DFT results

An Au substitutional on Si (Au_Si) in 4H-SiC (2b site, CN = 4 (C), d_avg = 1.89 Å) was studied in r2SCAN with HSE06 band edges, where its ZPL (h⁺ capture at q = -1) equals 1.75 eV, its Franck–Condon relaxation energy on hole trapping by the -1 charge state equals 0.23 eV, its mean phonon energy Eph for capture of a hole by the -1 charge state equals 82 meV, its lower-bound estimate of the Huang–Rhys parameter S for hole trapping in charge state -1 equals 2.8, its crossing-point barrier for nonradiative multiphonon hole capture by the center in charge state -1 equals 2.54 eV and its emission FWHM at 300 K for hole capture in charge state -1 equals 0.34 eV.

Within r2SCAN with HSE06 band edges + a polaron self-interaction correction, B on Zr's site in HfZrO4 (Cmmm) (remark: this method missed its lab check on levels) is found to have a 0–0 transition energy for electron capture starting from charge state 0 of 4.27 eV, a relaxation energy for electron capture in charge state 0 of 1.50 eV, an average phonon energy ⟨ħω⟩ for electron trapping at a defect of charge 0 of 56 meV, a S (Huang–Rhys, lower bound) for e⁻ capture at q = 0 of 26.6, a classical barrier for nonradiative electron capture in the 0 charge state of 1.28 eV and a PL FWHM (300 K, electron capture, initial charge 0) of 0.77 eV.

A Ce substitutional on Zr (Ce_Zr) in ZrO₂ (Pca2₁, orthorhombic) was studied in r2SCAN with HSE06 band edges (remark: not checked against measurements), where its ZPL (h⁺ capture at q = -1) equals 3.69 eV, its Franck–Condon relaxation energy on hole trapping by the -1 charge state equals 0.76 eV, its mean phonon energy Eph for capture of a hole by the -1 charge state equals 74 meV, its lower-bound estimate of the Huang–Rhys parameter S for hole trapping in charge state -1 equals 10.3, its crossing-point barrier for nonradiative multiphonon hole capture by the center in charge state -1 equals 2.81 eV and its emission FWHM at 300 K for hole capture in charge state -1 equals 0.59 eV.

Within r2SCAN+rVV10 with HSE06 band edges, Ru on Mo's site in 3R-MoS2 (R3m) is found to have a 0–0 transition energy for electron capture starting from charge state +1 of 0.90 eV, a relaxation energy for electron capture in charge state +1 of 0.17 eV, an average phonon energy ⟨ħω⟩ for electron trapping at a defect of charge +1 of 22 meV, a S (Huang–Rhys, lower bound) for e⁻ capture at q = +1 of 7.5, a classical barrier for nonradiative electron capture in the +1 charge state of 0.82 eV and a PL FWHM (300 K, electron capture, initial charge +1) of 0.22 eV.

Within DD-RSH-CAM, a Cu substitutional on Ti (Cu_Ti) in tetragonal perovskite BaTiO₃ (remark: the perfect host is probably unstable at 0 K; this method missed its lab check on levels) is found to have a 0–0 transition energy for electron capture starting from charge state -1 of 3.29 eV, a relaxation energy for electron capture in charge state -1 of 1.19 eV, an average phonon energy ⟨ħω⟩ for electron trapping at a defect of charge -1 of 53 meV, a S (Huang–Rhys, lower bound) for e⁻ capture at q = -1 of 22.4, a classical barrier for nonradiative electron capture in the -1 charge state of 0.93 eV and a peak photon energy emitted if electron capture by the -1 charge state is radiative of 2.10 eV.

A Li substitutional on B (Li_B) in h-BN (P6₃/mmc, hexagonal) was studied in HSE06, where its 0–0 transition energy for electron capture starting from charge state 0 equals 3.03 eV, its relaxation energy for electron capture in charge state 0 equals 0.58 eV, its average phonon energy ⟨ħω⟩ for electron trapping at a defect of charge 0 equals 114 meV, its S (Huang–Rhys, lower bound) for e⁻ capture at q = 0 equals 5.1, its classical barrier for nonradiative electron capture in the 0 charge state equals 2.56 eV and its peak photon energy emitted if electron capture by the 0 charge state is radiative equals 2.44 eV.